Calculated properties

* bare (-111) surface of monoclinic HfO2, surface Hf atom (bonded to 6 O, and to N of the adsorbate; 1.1 Å below the adsorbate-free surface's top heavy atom) beside intact adsorbed SiMe3(NHSiMe3), surface concentration Γ = 0.76 nm⁻²: HSE06 ΔSCF on r2SCAN+rVV10 geometries (remark: its lab check passed, but had no case like this; its calibration, in a metal, may not carry over; at best metastable, as a reacted form is lower; less sure for a transition metal in a compound) EB(Hf 4f7/2) (adsorbate-free surface E_vac = 0, calibrated to one experimental line) 21.73 eV